Crystal, Symmetry, System, Functional, Remark, Calculated band gap [eV]
rhombohedral GeSnSTe, R3m, +5.4% shear strain between [11-20] and [0001], LDA, -, 0.19
rhombohedral Zr2Co3Ni, R-3m, +1.5% biaxial strain in the (10-10) plane, HSE06, -, 0.00
SrAgAl3Ga3, P4mm, -1.5% biaxial strain in the (100) plane, PBEsol, -, 0.00
zircon-type LuCrO4, -, spins alternating (001) planes, HSE06, doubtful, 1.74
double perovskite Cs2NaYBr6, -, -, BLYP, -, 4.06
Zr4TiTaN6, Amm2, +2% biaxial strain in the (100) plane, r2SCAN, -, 0.00
triclinic C4H5NO4S, P-1, -, SOGGA11, -, 3.71
SnBiSe3, R-3, -0.8% biaxial strain in the (0001) plane, r²SCANh, -, 0.87